Calculated properties

compound & method & remark & result \\
\hline
4H-SiC with an amorphous Zr0.8Nb0.2O2.1 overlayer & dielectric-dependent PBE0 & a learned potential made the glass & theoretical band gap of the dielectric 5.273 eV \\
Al0.875In0.125N/Ga0.8125Al0.1875N heterostructure on a (0001) AlN substrate & HSE06 + SOC & this method failed a lab check: barrier for holes & VBO (Al0.875In0.125N relative to Ga0.8125Al0.1875N) -0.407 eV \\